Simulation summary

crystal & space group & theory & result \\
\hline
HfTa3Cr8 & P3m1 & r2SCAN & density of states at the Fermi level with spin-orbit coupling 0.65 per eV per atom; SOC-corrected cohesive energy 4.63 eV atom⁻¹ \\
Nb₃V₃B₄ & Amm2, no. 38 & r2SCAN & N_4d(EF) of Nb in states/(eV·Nb atom) 0.29; N_3d(EF) of V in states/(eV·V atom) 0.61; N_2p(EF) of B in states/(eV·B atom) 0.073 \\